Simulation summary

FeNi6Pt [Fm-3m, cubic] / PET-OMat-S (machine-learned potential) / B_0 185 GPa
Co4RuSi10 [Immm, orthorhombic], +0.75% (001) biaxial strain / PBE / a 3.835 Å / cell length b 5.543 Å / lattice constant c 18.88 Å / density 5.112 g/cc / ⟨d_NN⟩ 2.333 Å / shortest bond length from Co to its first coordination sphere 2.322 Å